compound & space group & case & functional & remark & result \\
\hline
BH3* → BH2* + H* on Ir(111) with 2.5 Me-amd per nm² & - & 1.61 nm² cell, Me-amd: N,N'-dimethylacetamidinate & r2SCAN+rVV10//rev-vdW-DF2 & the same calculation in rev-vdW-DF2 missed its lab check on clean surfaces' barriers; any barrier to entering the layer is left out; no saddle was found on the path; further bonds break past the saddle & apparent barrier along the proposed path, referenced to the gas-phase reactant -2.99 eV \\
amorphous HfO2 with 6.7 OH per nm² & - & surface Hf atom (bonded to 6 O, and to I of the adsorbate; 3.1 Å below the adsorbate-free surface's top heavy atom) beside intact adsorbed SiI4, coverage 0.84 per nm² & r2SCAN ΔSCF on r2SCAN+rVV10 geometries & its lab check passed, but had no case like this; one small patch, and a learned potential made the glass; at best metastable, as a reacted form is lower; less sure for a transition metal in a compound & Hf 4f7/2 BE shift from the substrate signal 0.40 eV; Hf 4f7/2 core-level shift excluding final-state screening, relative to the same line of the substrate 0.49 eV; final-state term of ΔE_B(Hf 4f7/2) relative to the substrate peak -0.09 eV \\
amorphous SiO2 bearing 4.1 OH groups per square nanometer & - & Zn atom (bonded to 2 O of the surface) of the adsorbed product of the step O-H* + O-Zn(OH)* → (O)2Zn* + H2O (earlier: ZnMe2 binds at O-H and loses Me as CH4, then H2O replaces the grafted group's Me with OH, releasing CH4), coverage 0.69 per nm² & r2SCAN ΔSCF on r2SCAN+rVV10 geometries & its lab check passed, but had no case like this; one small patch, and a learned potential made the glass; the surface is metastable, as it has a lower form; its calibration, in a metal, may not carry over; the product may have lower forms & Zn 2p3/2 core-level binding energy (CLBE, from the surface's pre-adsorption vacuum level, aligned to one measured peak) 1029.04 eV \\
4H-SiC & - & defect pair of an As substitutional on Si and a vanadium substitutional on Si, in its lowest form at each charge & r²SCAN & not checked against measurements & lowest eigenvalue of the elastic dipole tensor in charge state 0 (positive for lattice expansion) 8.9 eV; middle principal value of the elastic dipole tensor P_ij at q = 0 (positive = expands the crystal) 12.3 eV; P_1 in the 0 charge state (elastic dipole principal values ordered P_1 ≥ P_2 ≥ P_3, positive for dilatation of the crystal) 12.5 eV \\
Ru(EtCp)(dmpd) adsorbed on Ru(10-15) precovered with 1.2 dmpd per nm² & - & 1.69 nm² cell, dmpd: 2,4-dimethylpentadienyl & r2SCAN+rVV10//rev-vdW-DF2 & the same calculation in rev-vdW-DF2 missed its lab check on clean surfaces & adsorption energy E_ads (negative = bound) -2.69 eV; change in adsorption energy relative to the clean surface (positive = weaker binding) 2.01 eV \\
surface-hydroxylated α-Al2O3(0001) with bridge-bonded OH at an areal density of 15.3 nm⁻² & - & band of the Al-O stretch of OH bonded to two Al and Hf (mixed with the C-C stretch of CH3 bonded to C; one mode per cell) at the reacting site after the step O-H* + Hf(MeCp)2Me(OMe) → O-Hf(MeCp)2(OMe)* + CH4, 1.4 nm² cell & rev-vdW-DF2 & such values missed their lab check in r2SCAN+rVV10; the product may have lower forms & ν̃_harm 624 cm^-1 \\
diamond cubic Si & Fd-3m & Bi on Si's site next to interstitial F, in its lowest form at each charge & HSE & the pair may not be bound & P_min (q = +2, E_F at VBM), lowest principal value of the elastic dipole tensor P_ij (P > 0 for expansion) 13.8 eV; intermediate principal double-force moment of the defect (elastic dipole, positive = expansive), charge +2, Fermi level at the top of the valence band 13.8 eV; largest elastic dipole eigenvalue at charge +2, Fermi energy at the valence-band maximum (positive if the lattice expands) 25.8 eV \\
hydroxylated monoclinic ZrO2 (001) slab, 7.5 bridging OH per nm², 7.5 OH per nm² replaced by F & - & reaction OH(surface) + 1/2 F2(g) → F(surface) + 1/2 O2(g) + 1/2 H2(g), 1.07 nm² cell & RPBE//r2SCAN+rVV10 & not checked against measurements & mean energy of reaction for building up this coverage from zero -0.86 eV \\
amorphous oxide with a metal composition of In:Ga:Zn = 1:4:1 & - & O atom (bonded to 2 In and 2 Ga; 3.91 Å from the defect) at interstitial H (charge +1; as a hydroxyl; nearest metals Ga at 2.3 Å, Ga at 2.4 Å, Ga at 2.7 Å, Ga at 3.0 Å and Ga at 3.0 Å) & r²SCAN & not checked against measurements; a learned potential made the glass; without the cell's charged background, about 0.2 eV higher per unit of positive charge; with the core hole its sign may differ & ΔE_B(O 1s, initial state) with respect to the pristine-film O average 0.45 eV; defect-induced initial-state shift in the O 1s binding energy of the same atom 0.06 eV \\
ordered Hf0.5Zr0.5O2 & Pc, #7 & defect pair of a W substitutional on Hf and H in an interstitial position, net spin 1 μB at charge 0 and 2 μB at charge -1, in a metastable form at charge -1 & HSE & the carrier changes its orbital on the way; such barriers missed their lab check, and real ones can be far lower & Marcus electron-capture barrier, q = 0 0.01 eV \\
molecular O2 at an interstitial site in a-Ga-Zn-O (Ga:Zn atomic ratio 1:1) & - & - & DD-PBE0 & a learned potential made the glass; not checked against measurements, and a related check on crystals missed & site-to-site standard deviation of the effective correlation energy U at void-adjacent sites 0.49 eV \\
interstitial B at the MoSi2(110)/TaN(0001) coincidence interface (tetragonal MoSi2, N-terminated WC-type TaN) & - & one solute atom per 0.71 nm², matched at 4:9 surface cells, rotated by 0.1°, TaN strained by 2.8% and 2.5% & r²SCAN & this method missed its lab check; an idealized interface, with no sites tried inside the TaN; the host has moments that may be an artifact; the fracture surfaces are metastable & free-surface minus interface segregation energy per solute atom (Rice-Wang, negative = embrittling), with the solute on the MoSi2 fracture surface 0.45 eV; change in Griffith work of interfacial separation due to the solute, per unit area, solute on the MoSi2 free surface after cleavage 0.10 J/m^2 \\
a-In2O3 & - & In atom (neighbours O at 2.12, 2.18, 2.29, 2.31 and 2.63 Å; H at 1.72 Å; nearest metal In at 3.38 Å; 1.72 Å from the defect) at interstitial H (charge -1; as H on metal; nearest metals In at 1.7 Å, In at 3.1 Å, In at 3.1 Å, In at 3.2 Å and In at 3.5 Å) & HSE06 ΔSCF on r2SCAN geometries & not checked against measurements; a learned potential made the glass; usually not the lowest form at this charge; includes a lasting rearrangement of the glass; without the cell's charged background, about 0.2 eV higher per unit of positive charge & In 3d core-level shift (CLS) from the mean In binding energy in the pristine film -0.07 eV \\
wurtzite GaN & P63mc & Ca on Ga's site next to interstitial F, charge -1, spin 1/2, about C1 symmetry, nucleus: N with 3 Ga at 1.89 to 2.04 Å and 1 Ca at 2.40 Å, with the most spin & HSE & - & ¹⁴N isotropic hyperfine coupling constant 26.6 MHz; ¹⁴N dipolar HFCC A_dip (A∥ = A_iso + 2A_dip) 37.3 MHz; ¹⁴N NQCC 4.33 MHz; EFG asymmetry (V_xx − V_yy)/V_zz 0.22; Voronoi atomic spin population ρ 0.791 electrons; s-projected spin magnetization within the atom's PAW sphere 0.020 electrons \\
Ge-terminated Si(001)-2×1, otherwise clean & - & reaction SnH2* → SnH* + H* (decomposition of an adsorbed fragment; the group's H moves to a surface Ge atom that is two bonds from its site) bridging the two atoms of one dimer (Ge and Ge), 2.36 nm² cell & r2SCAN+rVV10 & its k-points omit Γ, so the gap may be too wide & top of the slab's occupied states referenced to vacuum before the step -5.15 eV; E_LUMO of the slab vs. vacuum (before the step) -4.33 eV \\
nitrogen interstitial near the heterointerface of an amorphous Al2O3 film on amorphous InGaZn4O7 & - & 1.7 Å into the amorphous InGaZn4O7 from interface 1, bonded to 1 Al + 2 O at charge +3, bonded to 1 O + 3 Zn at charge -1, Fermi level at the VBM of amorphous InGaZn4O7, against N2 molecules & r²SCAN & one site in one model; its depth differs with its charge; not checked against measurements & formation energy (q = +1) 2.65 eV \\